{"formula": "H-covered Si(001)-2×1", "case": "reaction GeCl2(g) + H* → GeHCl2* (insertion in a surface bond) at a surface Ge atom next to Si, 2.36 nm² cell", "xc": "HSE06-D3(BJ)//r2SCAN+rVV10 with a ωB97M-V cluster correction", "remark": "not checked against measurements", "energy barrier relative to the adsorbed reactants [eV]": 1.32, "ΔE‡ relative to separated reactants [eV]": 0.71, "reverse activation barrier E_a,r [eV]": 1.78, "overall E_a (max. rise from any state to a later state) [eV]": 1.32}
{"formula": "bare W(110) slab", "case": "reaction MoO2(acac)2 → C10H13MoO6* + H* (by C-H scission; MoO2(acac)2 = bis(acetylacetonato)dioxomolybdenum), 1.48 nm² cell", "xc": "RPBE//r2SCAN+rVV10", "remark": "r2SCAN+rVV10 missed its lab check on barriers; other bonds change too; the adsorbed molecule has a nearly broken bond", "activation energy from the adsorbed state [eV]": 0.15}